[RPBE] lone rhodium adatom at an A step on Rh(111) whose edge has antimony in every second site (remark: the adatom is metastable, as it's lower once it enters or rearranges the surface; the added element's arrangement is assumed): ΔE(terrace → step foot) = -0.921 eV
[PBEsol] a single Cu adatom at a close-packed step of Ir(100): ΔE(terrace → step foot) = -0.264 eV
[r²SCAN+rVV10] isolated Ag(ads) at step B (triangular microfacet) of Cu(111): ΔE(terrace → step foot) = -0.568 eV